CoFe3 [P4/mmm]
functional: GGA-PBEsol
lattice constant a: 2.796 Å
lattice constant c: 5.624 Å
density: 8.551 g/cm³
mean distance to the nearest neighbour: 2.424 Å
shortest distance from Co to its first shell of neighbours: 2.422 Å
longest distance from Co to its first shell of neighbours: 2.422 Å